First-principles data

SCAN gives O5Sc2Sr3Te (space group P4/mmm) (remark: doubtful: it includes the strain energy of another functional's geometry) a formation energy of -3.27 eV per atom.
SG4 gives ordered Sn0.0625Ge0.125Si0.8125 (space group P-42m) a shear modulus (Hill average) of 55.13 GPa, a Young's modulus (Hill average) of 136.9 GPa, an elastic constant C11 of 144.0 GPa, an elastic constant C12 of 61.04 GPa, an elastic constant C13 of 60.65 GPa and an elastic constant C33 of 142.4 GPa.
HSE06 gives ordered Ag2CdSi0.5Ge0.5S4 (space group Pm) (+1% biaxial strain parallel to (001)) a computed smallest direct gap of 2.029 eV, an energy relative to the unstrained cell of 1.220 meV/atom and a mean in-plane stress, positive in tension of 0.828 GPa.
LDA gives hexagonal Pd2Si (+2% biaxial strain parallel to (10-10)) a density of states within about 0.2 eV of the Fermi level of 0.222 states/eV per atom.